DFT results

Within SevenNet-0 (machine-learned potential), Co2 Mo4 Nb1 Ti5 (I4/mmm) is found to have a heat of formation of -0.4 eV/atom.